Computed values

Compound & Symmetry & Functional & Lightness (L*) & CIE 1976 a* coordinate & b* (CIELAB color) & C*ab \\
\hline
monoclinic Ti4IrZn & C2/m & r²SCAN & 82 & -2 & 7 & 8 \\
tetragonal Pd5Cu2Te & I4/mmm & r²SCAN & 81 & 1 & 4 & 4 \\